compound	system	method	remark	result
fluorinated monoclinic HfO2(001), with 7.6 bridging F per nm²	recoil ejection of F from the surface, kick 50° from the outward normal at a random open azimuth to the F atom, which has 2 F-Hf bonds to the surface and is outermost, 1.06 nm² cell at 0 K	HSE06 on r2SCAN geometries	not checked against measurements	E_removal (neutral F to infinite separation, unrelaxed) 7.09 eV
Si(110), with one H on each top Si atom	recoil ejection of H from the surface, kick 50° from the outward normal at a random open azimuth to the H atom, which has 1 H-Si bond to the surface and is outermost, 1.25 nm² cell at 0 K	PBEsol on r2SCAN geometries	the same calculation in r2SCAN missed its lab check on differences between elements' cohesive energies	E_removal (neutral H to infinite separation, unrelaxed) 3.49 eV